DFT-LDA gives Mn5Si3-type Y5Si3 (-0.5% uniaxial strain along [0001]) a density of states within about 0.4 eV of the Fermi level of 0.682 states/eV per atom.
DFT (PBE) predicts that TiWCN [Cm] (on the lattice of TiNbCN) has a density of states within about 0.4 eV of the Fermi level of 0.416 states/eV per atom.